First-principles data

Calculations on a W_{Si} center in 4H-silicon carbide (4H polytype, quasi-cubic (k) Si site, charge +2) with r²SCAN yield a smallest eigenvalue of the on-site force-constant matrix of W of 34.7 eV/Å², an on-site force constant of W along the intermediate principal axis of 40.9 eV/Å² and an on-site force constant of W along the stiffest direction of 40.9 eV/Å².